First-principles data

Experiment gives BaSnO3 (Pm-3m) a shear modulus of 99.9 GPa (ceramic, 298 K, 95% dense) and a Young's modulus of 244 GPa (cubic, ceramic). cubic barium metastannate was studied in PBE, where its shear modulus equals 88.7 GPa and its Young's modulus equals 218 GPa.

B6 Mo2 U1 in Immm, #71 was studied in r2SCAN, where its shear modulus equals 183 GPa and its Young's modulus equals 441 GPa.

Ge1 Hg2 Se4 in I-4, #82 was studied in r2SCAN+rVV10, where its shear modulus equals 18 GPa and its Young's modulus equals 47 GPa.

Cs3GaF6 in Fm-3m was studied in r2SCAN+rVV10, where its shear modulus equals 12 GPa and its Young's modulus equals 33 GPa.

Nb1 Ni2 in Fd-3m, #227 was studied in r2SCAN, where its shear modulus equals 116.7 GPa and its Young's modulus equals 298 GPa.

Cu1 Li1 Pt2 in P63/mmc, #194 was studied in r2SCAN, where its shear modulus equals 68 GPa and its Young's modulus equals 178 GPa.

Rh15 Sm2 in R-3m, #166 was studied in PBE, where its shear modulus equals 89 GPa and its Young's modulus equals 232 GPa.

Within r2SCAN, Cu1 Hf2 N2 in I4/mmm, #139 (spin polarization neglected) is found to have a shear modulus of 144 GPa and a Young's modulus of 357 GPa.